Simulation summary

| Compound | Symmetry | System | lab value | Functional | Formation energy [eV per atom] |
|---|---|---|---|---|---|
| MnBe₂Rb₂S₄ | C2/c | - | - | r²SCAN | -1.29 |
| AlAu₄ | P4/mcc | spin polarisation off | - | r²SCAN | -0.14 |
| SnNb₂Hf | P4₂/mmc | - | - | PBE | -0.15 |
| Al₃Fe₄Mn | P4/mmm | - | - | PBEsol | -0.26 |
| TcAg₂I₆ | R3̄ | - | - | r2SCAN+rVV10 | -0.23 |
| Na2MgGaF6 | R-3 | - | - | r2SCAN+U | -2.95 |
| Rb2GaH3 | R3m | - | - | r²SCAN | -0.25 |
| TaFeO₄ | P2/c | - | - | r2SCAN+U | -2.57 |
| NiB | I4/mmm | - | NiB (orthorhombic, Cmcm): formation enthalpy = -46.4 kJ/mol, or -0.24 eV/atom (298 K) | r²SCAN | 0.12 |
| V₂CrScO₆ | Ibca | - | - | r2SCAN+U | -2.83 |
| Bi₄RhMn₄ | P6₃/mmc | - | - | r²SCAN | -0.04 |
| NbO₂ | I4₁/a | - | NbO2 (α, I41/a): formation enthalpy = -795.3 kJ/mol (298 K) | r²SCAN | -2.79 |
| V₄AlLiO₆ | C2/m | - | - | r2SCAN+U | -2.38 |
| Be₄CoB | F4̄3m | - | - | PBE | 0.06 |
| Al₂MnO₄ | I4̄ | - | Al2MnO4 (cubic, Fd-3m): formation enthalpy = -3.1099 eV/atom (298 K) | r²SCAN | -2.82 |
| Mn₂CoCsO₆ | C2/m | - | - | r2SCAN+U | -1.81 |